Compound; Space group; System; experimental value; Theory; Calculated band gap [eV]
tetragonal LiLa2AuO2Se2; P-4m2, no. 115; ε_biax = +2.4% in the (001) plane, all other strains zero; -; revPBE0; 2.75
hexagonal InGaO3; P63/mmc; -2.25% uniaxial strain along [11-20]; unstrained InGaO3 (β-Ga2O3 type, C2/m): band gap = 3.3 eV (approximate); HSE; 3.32
MgPbSn4Se6; P2/m; +1.2% shear strain between [001] and [010]; -; GGA-PBEsol; 0.00
tetragonal vanadium(V) fluoride (VF5); P4/n, no. 85; P = 6 GPa; -; evGW@r2SCAN; 8.91